Q: What does HSE give for O vacancy near the amorphous La₂O₃/amorphous HfO₂ interface (site in the amorphous HfO₂ film, 0.4 Å off interface 2, bonds to 3 hafnium and 1 lanthanum) (remark: one site in one model; this method missed its lab check)?
A: The Fermi contact coupling of 177Hf at the atom carrying the most spin, charge state -1 is 20.2 MHz.